Calculated properties

Cu(111) (clean surface), reaction [C2F3O2]* + Ru(tmm)(CO)3 → [C2F3O2]Ru(tmm)(CO)2* + CO (Ru(tmm)(CO)3 = tricarbonyl(trimethylenemethane)ruthenium) at a full inhibitor layer of CF3COOH (bound by CF3COOH → C2O2F3* + ½ H2; 6.1 per nm²), 1.48 nm² cell, gas at 10 Pa | transition-state theory on r²SCAN+rVV10 (remark: not checked against measurements; a higher saddle may lie on the way; a spectator ligand has slipped on or left its metal; with estimated vibrations) | log10 of the prefactor of the reaction from the adsorbed state in s⁻¹ (250 °C): 12.6 | log10 of the rate constant of the reaction from the adsorbed state in s⁻¹ (250 °C): -13.4 | log10 of the reaction probability per collision (250 °C): -28.8
disordered RuO₂ layer on Ru(0001), with 3.8 OH per nm² (a model of ruthenium's native oxide), reaction O-H* + CoCp2 → O-Co(C5H5)* + CpH (CoCp2 = bis(cyclopentadienyl)cobalt), 1.57 nm² cell | optB88-vdW//r²SCAN+rVV10 (remark: r2SCAN+rVV10 missed its lab check on barriers; crowded by its periodic images; its electronic state is in doubt; one patch of a glass that a learned potential made; the adsorbed molecule is an ion) | activation barrier (from the adsorbed state): 2.05 eV
W(110) (clean surface), reaction [C2H5S]* + HfCp(NMe2)3 → NMe2* + [C2H5S]Hf(C5H5)(NMe2)2 (HfCp(NMe2)3 = (cyclopentadienyl)tris(dimethylamido)hafnium) at a full inhibitor layer of ethanethiol (bound by EtSH → C2H5S* + ½ H2; 6.1 per nm²), 1.48 nm² cell, gas at 10 Pa | transition-state theory on optB88-vdW//r²SCAN+rVV10 (remark: not checked against measurements; from a constrained structure, not a true saddle; with estimated vibrations) | log10 of the rate constant of the reaction from the adsorbed state in s⁻¹ (250 °C): -54.8
OH-terminated monoclinic HfO₂(1̄11) (2.3 terminal and 2.3 bridging OH nm⁻²), reaction [C6H6N]* + HfCl4 → Cl* + [C6H6N]HfCl3 at a full inhibitor layer of aniline (bound by aniline + OH* → C6H6N* + H2O; 4.6 per nm²), 1.31 nm² cell, gas at 10 Pa | transition-state theory on optB88-vdW//r²SCAN+rVV10 (remark: not checked against measurements; a higher saddle may lie on the way; an unconfirmed saddle; with estimated vibrations) | log10 of the net rate per site in s⁻¹, ignoring competing reactions (150 °C): -32.5 | log10 of the net rate per site in s⁻¹, ignoring competing reactions (250 °C): -26.6 | log10 of the net rate per site in s⁻¹, ignoring competing reactions (350 °C): -22.5
amorphous Si3N4 with 4.3 NH2 and 4.3 NH per nm², carrying the product of N-H* + Ru(EtCp)(NC4H4) → N-Ru(EtCp)* + pyrrole, reaction Ru(EtCp)* + H2 → RuH(EtCp)* + H* (with that H on an atom that held the fragment), 1.16 nm² cell | ωB97M-V//r²SCAN+rVV10 (remark: not checked against measurements; a higher saddle may lie on the way; a lower path may exist; its edge-sharing tetrahedra may be unusually reactive; one patch of a glass that a learned potential made; the precursor's own reaction is doubtful; the slab has a lower form) | activation barrier (from the adsorbed state): 0.92 eV | transition-state energy (relative to the separated reactants): 0.80 eV
Co(0001) (clean surface), reaction RuCp2 → C10H9Ru* + H* (by C-H scission; RuCp2 = bis(cyclopentadienyl)ruthenium), 0.84 nm² cell | r²SCAN+rVV10 | Bader charge of the reacting Co atom at the transition state: 0.04 e | Bader charge of the reacting C atom at the transition state: -0.26 e | Bader charge of the reacting H atom at the transition state: -0.04 e
Mo(110) (clean surface), MoCl5 adsorbed on a full inhibitor layer of (dimethylamino)dimethyl(3,3,3-trifluoropropyl)silane (bound by SiMe2(C2H4CF3)(NMe2) → SiC7H15NF3* + ½ H2; 2.0 per nm²), 1.54 nm² cell, gas at 10 Pa | transition-state theory on r²SCAN+rVV10 (remark: not checked against measurements; the adsorbed precursor is ionized, so this holds only at about one per cell; with estimated vibrations) | log10 of the equilibrium fractional coverage by the intact molecule, ignoring reactions (400 °C): 0.0
bare TiN(100) surface, Mo(CO)6 adsorbed on a full inhibitor layer of 1-octanethiol (bound by OctSH → C8H17S* + ½ H2; 5.6 per nm²), 1.78 nm² cell | r²SCAN+rVV10 | shortest distance from the molecule's O to an inhibitor's H: 2.55 Å | height of the precursor's Mo above the undisturbed layer's top heavy atom: 4.0 Å | net Bader charge of the adsorbed molecule: -0.02 e
Ir(111) (clean surface), reaction [C4H9S]* + MoO2Cl2 → Cl* + [C4H9S]MoO2Cl at a full inhibitor layer of butanethiol (bound by BuSH → C4H9S* + ½ H2; 5.7 per nm²), 1.59 nm² cell, gas at 10 Pa | transition-state theory on rev-vdW-DF2//r²SCAN+rVV10 (remark: not checked against measurements; from a constrained structure, not a true saddle; the top may be a constrained point on the way into the layer; with estimated vibrations) | log10 of the net rate per site in s⁻¹, ignoring competing reactions (250 °C): -21.3 | log10 of the net rate per site in s⁻¹, ignoring competing reactions (400 °C): -16.6 | log10 of the net rate per site in s⁻¹, ignoring competing reactions (550 °C): -13.6
OH-covered wurtzite CoO(0001) (5.7 bridging OH/nm²) as a model for the native oxide on Co, reaction Ru(PhEt)(Et-chd) → Ru(PhEt)* + Et-chd (Ru(PhEt)(Et-chd) = (1-ethyl-1,4-cyclohexadiene)(ethylbenzene)ruthenium), 1.40 nm² cell, gas at 10 Pa | transition-state theory on rev-vdW-DF2//r²SCAN+rVV10 (remark: not checked against measurements; this method nearly closes the oxide's gap) | Arrhenius activation energy of desorption of the gaseous product (250 °C): 0.52 eV | log10 of the rate constant of desorption of the gaseous product in s⁻¹ (250 °C): 11.7
amorphous Al₂O₃ surface with 7.2 F atoms per nm², reaction Hf(NEtMe)4 → Hf(NEtMe)3* + NEtMe* (Hf(NEtMe)4 = tetrakis(ethylmethylamido)hafnium), 2.22 nm² cell | rev-vdW-DF2//r²SCAN+rVV10 (remark: not checked against measurements; one patch of a glass that a learned potential made; the slab has a lower form) | reaction energy (from the separated reactants to the adsorbed products, with the surface annealed): -3.52 eV
Si(110):H with one Si–H bond per top-layer atom, reaction Si-H* + Hf(NEtMe)4 → Si-NEtMe* + HfH(NEtMe)3 (Hf(NEtMe)4 = tetrakis(ethylmethylamido)hafnium), 1.25 nm² cell, gas at 10 Pa | transition-state theory on ωB97M-V//r²SCAN+rVV10 (remark: r2SCAN+rVV10 missed its lab check on sticking probabilities; crowded by its periodic images; from a constrained structure, not a true saddle; with estimated vibrations) | log10 of the net rate per site in s⁻¹, ignoring competing reactions (150 °C): -9.2 | log10 of the net rate per site in s⁻¹, ignoring competing reactions (250 °C): -8.0 | log10 of the net rate per site in s⁻¹, ignoring competing reactions (350 °C): -7.2 | log10 of the net rate per site in s⁻¹, ignoring competing reactions (450 °C): -6.5
Pt(111) (clean surface), tetrakis(dimethylamido)hafnium adsorbed on a full inhibitor layer of butylphosphonic acid (bound by BuPO3H2 → PC4H10O3* + ½ H2; 4.8 per nm²), less one molecule per cell,, 1.67 nm² cell, gas at 10 Pa | transition-state theory on r²SCAN+rVV10 (remark: not checked against measurements; the reference layer relaxed to a lower form; with estimated vibrations) | log10 of the equilibrium fractional coverage by the intact molecule, ignoring reactions (250 °C): -5.7
amorphous Ta2O5 with 4.7 OH per nm², carrying the product of O-H* + Ru(acac)2(CO)2 → O-Ru(acac)(CO)2* + Hacac, reaction Ru(acac)(CO)2* + H2 → RuH(CO)2* + Hacac, 1.27 nm² cell, gas at 10 Pa | transition-state theory on HSE06-D3(BJ)//r²SCAN+rVV10 (remark: not checked against measurements; a lower path may exist; one patch of a glass that a learned potential made; the precursor's own reaction is doubtful; the reference surface relaxed to a lower form; the slab has a lower form) | Arrhenius activation energy of the reaction from the adsorbed state (250 °C): 1.67 eV | log10 of the rate constant of the reaction from the adsorbed state in s⁻¹ (250 °C): -5.5 | log10 of the reverse rate constant in s⁻¹ (250 °C): -0.4 | log10 of the reaction probability per collision (250 °C): -17.8
amorphous SiO₂ surface with 4.1 F atoms per nm², reaction F* + Hf(MeCp)2Me(OMe) → OMe* + Hf(MeCp)2MeF (Hf(MeCp)2Me(OMe) = methoxo(methyl)bis(methylcyclopentadienyl)hafnium), 1.45 nm² cell | ωB97M-V//r²SCAN+rVV10 (remark: r2SCAN+rVV10 missed its lab check on barriers; a higher saddle may lie on the way; an unconfirmed saddle; one patch of a glass that a learned potential made; the slab has a lower form) | transition-state energy (relative to the separated reactants): -0.40 eV
bare c-TaN(100) (distorted), reaction BuSH → SH* + C4H9* (BuSH = butanethiol), 1.54 nm² cell | r²SCAN+rVV10 (remark: this method missed its lab check on barriers; a structure isn't fully relaxed; its electronic state is in doubt; the ideal slab's distortion is peculiar to this cell) | activation barrier (from the adsorbed state): 0.79 eV | transition-state energy (relative to the separated reactants): -0.58 eV
Ru(101̄0) (clean surface), reaction C5H14NSi* → CH2* + C4H12NSi* at a full inhibitor layer of (dimethylamino)trimethylsilane (bound by SiMe3(NMe2) → SiC5H14N* + ½ H2; 2.2 per nm²), 0.92 nm² cell | optB88-vdW//r²SCAN+rVV10 (remark: r2SCAN+rVV10 missed its lab check on layers' densities and losses; its electronic state is in doubt; r2SCAN+rVV10's magnetism here may be an artefact; the products may lie far above their lowest places) | reaction energy (to the adsorbed products): -0.24 eV
Ta(110) (clean surface), reaction HfCl4 → HfCl3* + Cl* at a full inhibitor layer of aniline (bound by aniline → C6H6N* + ½ H2; 2.4 per nm²), less one molecule per cell,, 1.23 nm² cell | r²SCAN+rVV10 (remark: not checked against measurements) | transition-state energy (relative to the separated reactants): -2.99 eV | activation barrier (from the adsorbed state): 0.51 eV | shift of the transition-state energy by the inhibitor (inhibited less uninhibited surface, each at its best site): 0.44 eV | reaction energy (from the separated reactants to the adsorbed products): -3.02 eV
Cu2O(100) with 5.6 bridging OH per nm² (a model of copper's native oxide), carrying the product of O-H* + CoCp2 → O-Co(C5H5)* + CpH, reaction Co(C5H5)* + H2 → CoH* + CpH, 1.43 nm² cell | r²SCAN+rVV10 (remark: its electronic state is in doubt; the precursor's own reaction is doubtful) | length of the new Co-H bond in the product: 1.59 Å
Si₀.₅Ge₀.₅(100) with OH on each dimer's Si and H on its Ge, on alternate sides of the row, reaction Ge-H* + MoO2Cl2 → Ge-(MoO2Cl2·H)*, 1.22 nm² cell | optB88-vdW//r²SCAN+rVV10 (remark: not checked against measurements; one random arrangement of the alloy) | reaction energy (from the separated reactants to the adsorbed products): -0.68 eV
wurtzite ZnO(0001) surface hydroxylated with 5.6 OH/nm² at bridging sites, reaction O-H* + MoF6 → O-MoF5* + HF (with that O pulled off the surface in the product's settled form), 1.08 nm² cell, gas at 10 Pa | transition-state theory on optB88-vdW//r²SCAN+rVV10 (remark: r2SCAN+rVV10 missed its lab check on sticking probabilities; includes a rearrangement of the surface; the polar slab has an unscreened field; the saddle may be that of another motion) | Arrhenius activation energy of the reaction from the adsorbed state (250 °C): 0.92 eV | log10 of the rate constant of the reaction from the adsorbed state in s⁻¹ (250 °C): 6.9